Computed values

crystal; space group; case; functional; calculated band gap [eV]; experiment
ceria (CeO2); -; (001) biaxial strain, ε = +2%; r2SCANh; 2.9; unstrained CeO2 (Fm-3m): band gap 3.19 eV
zinc-blende BN; -; (110) biaxial strain, ε = +2%; mBJ; 5.6; unstrained BN (cubic, F-43m): band gap 6.0 eV (uncertainty 0.5 eV, X-ray emission spectra)
Cs3BrCl2; P-3m1, No. 164; -; DFT-r2SCAN; 5.7; -
PtRh; P4/mmm, No. 123; -; BLYP; 0.0; -
wurtzite CdSe; P6_3mc, No. 186; (0001) biaxial strain, ε = -3%; HSE06@PBE; 1.4; unstrained CdSe (P63mc): band gap 1.73 eV (bulk)
InScLuN3; I4mm, No. 107; -; LDA (VWN); 0.3; -
luzonite Ga3AlAs4; P-43m; -; GW (G0W0@PBEsol); 1.6; Ga0.75Al0.25As (alloy, F-43m): band gap 1.81 eV (film, 300 K, direct, reflectivity)
Mo3Au; Fm-3m; -; WC; 0.0; -
cubic Rb2S; -; 4 GPa; GW (G0W0@PBE); 3.9; -
fcc Al; -; (001) biaxial strain, ε = +1.5%; DFT-r2SCAN; 0.0; unstrained Al (Fm-3m): band gap 0 eV (a metal, no gap)
rock-salt LaTe; -; (111) biaxial strain, ε = -3%; DFT-r2SCAN; 0.0; unstrained LaTe (NaCl type, Fm-3m): band gap 0 eV (a metal, no gap)
W3Ta; Fm-3m, No. 225; -; DFT (LDA); 0.0; -